BaNi2P4 (Immm) | r2SCAN with spin–orbit coupling (remark: The undoped crystal's own electrons and holes change the coefficient by 10 μV/K or more up to 10²¹ per cm³ at 300 K, up to 10²¹ at 600 K and up to 10²¹ at 900 K, and the second set's often at heavier doping and lower temperature too. Those values hang on the overlap, and on giving electrons and holes the same relaxation time. r2SCAN can close a real gap. HSE06 gives these bands no gap) | undoped carriers of each sign (300 K) 2.3e+21 per cm³ | undoped carriers of each sign (600 K) 2.4e+21 per cm³ | undoped carriers of each sign (900 K) 2.5e+21 per cm³
SrCaFeP$_2$O$_8$ (P$\bar{1}$), at a temperature of 600 K | r2SCAN+U | lattice thermal conductivity 1.4 W/(m K) | isotopically pure lattice thermal conductivity 1.4 W/(m K) | lattice thermal conductivity in 100 nm grains 1.3 W/(m K) | lattice thermal diffusivity 0.47 mm²/s | isochoric heat capacity 2.88 MJ/(m³ K) | heat capacity weighted anharmonic linewidth percent of frequency 6.1